one Cu atom on a suspended graphene membrane with a four-atom pore made by removing one C and the three atoms bonded to it / rev-vdW-DF2 on r2SCAN+rVV10 geometries (remark: the same calculation in r2SCAN+rVV10 missed its lab check) / binding energy (at its deepest site, against the free atom, positive if bound) 1.98 eV / energy relative to an adatom on the pristine sheet (at its deepest site) -1.60 eV
Cu (space group Fm-3m), Mn_Cu-N_i pair, supercell of 108 sites, pair distance 4.05 Å, 1 shared host neighbour, N with 6 neighbouring Cu / PBEsol on rescaled r2SCAN geometries (remark: not checked against measurements) / binding energy (positive if they attract) 0.014 eV
one Mo atom on free-standing monolayer 1H-TaS2 with two S vacancies, one in each face and as close as they can be / r2SCAN+rVV10 on rev-vdW-DF2 geometries (remark: this method missed its lab check; noisy, as this method makes the sheet falsely magnetic) / binding energy (at its deepest site, against the free atom, positive if bound) 4.92 eV / energy relative to the free atom (at the transition state for passing through) -2.36 eV / energy relative to an adatom on the pristine sheet (at its deepest site) -1.10 eV / energy relative to an adatom on the pristine sheet (at the transition state for passing through) 1.45 eV
one Zn adatom on unsupported graphene with a four-atom hole (a C and its three first neighbours) whose 6 dangling bonds are each passivated by one H / r2SCAN+rVV10 (remark: this method missed its lab check) / binding energy (at its deepest site, against the free atom, positive if bound) 0.18 eV / energy relative to the free atom (at the transition state for passing through) 1.30 eV / energy relative to bulk Zn (at its deepest site) 1.50 eV / energy relative to bulk Zn (at the transition state for passing through) 2.99 eV / energy relative to an adatom on the pristine sheet (at its deepest site) -0.04 eV / energy relative to an adatom on the pristine sheet (at the transition state for passing through) 1.44 eV
one Cu atom on free-standing monolayer 1H-MoSe2 with one Mo vacancy / r2SCAN+rVV10 (remark: this method missed its lab check) / binding energy (at its deepest site, against the free atom, positive if bound) 5.40 eV / energy relative to the free atom (at the transition state for passing through) -5.17 eV / energy relative to bulk Cu (at its deepest site) -1.26 eV / energy relative to bulk Cu (at the transition state for passing through) -1.04 eV / energy relative to an adatom on the pristine sheet (at its deepest site) -3.78 eV / energy relative to an adatom on the pristine sheet (at the transition state for passing through) -3.55 eV
one W adatom on defective free-standing monolayer 1T-PtSe2 (one Pt vacancy) / RPBE on r2SCAN+rVV10 geometries (remark: the same calculation in r2SCAN+rVV10 missed its lab check; may not be converged; the atom pulls one of the sheet's from its place; a much deeper state that heals the lattice may be missing) / binding energy (at its deepest site, against the free atom, positive if bound) 9.25 eV
one Ru atom on free-standing monolayer 1H-MoSe2 with a vacancy of one Mo and three of its Se neighbours (cut from the upper face) / rev-vdW-DF2 on r2SCAN+rVV10 geometries (remark: the same calculation in r2SCAN+rVV10 missed its lab check) / binding energy (at its deepest site, against the free atom, positive if bound) 7.34 eV / energy relative to the free atom (at the transition state for passing through) -6.23 eV / energy relative to an adatom on the pristine sheet (at its deepest site) -4.54 eV / energy relative to an adatom on the pristine sheet (at the transition state for passing through) -3.43 eV
Hf adatom on a free-standing 1H-MoSe2 monolayer containing a single top-layer Se vacancy / r2SCAN+rVV10 (remark: this method missed its lab check) / binding energy (at its deepest site, against the free atom, positive if bound) 6.90 eV / energy relative to bulk Hf (at its deepest site) -0.22 eV / energy relative to an adatom on the pristine sheet (at its deepest site) -4.59 eV